Computed values

At the PBEsol level, HfTi2N3 (Immm) shows a mean atomic volume of 10.1 Å3/atom.
At the DFT (r2SCAN) level, copper(II) metavanadate (CuV2O6) (P-1, triclinic) (start: r²SCAN) shows an energy gap Eg of the r²SCAN calculation used as input to G₀W₀ of 1.44 eV.